Crystal	System	Theory	Remark	on-site IFC of K (softest axis) [eV/Å²]	K self-force constant in the principal direction of intermediate stiffness [eV/Å²]	Maximum principal value of the onsite force-constant tensor Φii of the potassium atom [eV/Å²]
β-Si3N4	K(Si) center, charge -3, K relaxed off the site, like an interstitial beside a vacancy	DFT-HSE06	its small supercell probably lowers the symmetry; rough, as a distortion around the defect is nearly unstable	3.1	7.9	15.8